r²SCAN on HSE06 geometries run on A-La2O3, O vacancy neighboring Si replacing La, charge 0, spin 1/2, on the O site with 4 La at a mean 2.39 Å, about Cs symmetry (remark: this charge is never the stable one) finished: spin population summed over all La atoms = 0.64 electrons, spin population summed over all O atoms = 0.34 electrons, spin population summed over all Si atoms = 0.01 electrons